amorphous InGaZnO4, O atom (bonded to 1 In, 1 Ga and 1 Zn; 3.09 Å from the defect) at interstitial H (charge +1; as a hydroxyl; nearest metals In at 2.4 Å, In at 2.7 Å, Zn at 2.8 Å, Ga at 2.8 Å and In at 2.9 Å) by HSE06 on r²SCAN geometries (remark: such values missed their lab check; a learned potential made the glass) -> oxygen-17 quadrupolar coupling C_Q 5.25 MHz